With r²SCAN, we obtain for tetragonal Be2SeS [No. 115] (remark: signs depend on the cell's orientation) an electronic part of the linear electro-optic coefficient r13 of -0.47 pm/V and an electronic part of the linear electro-optic coefficient r51 of -0.47 pm/V. Calculations on tetragonal Lu2Si2O7 [No. 96] with r²SCAN (remark: signs depend on the cell's orientation) yield an electronic part of the linear electro-optic coefficient r41 of 0.00 pm/V.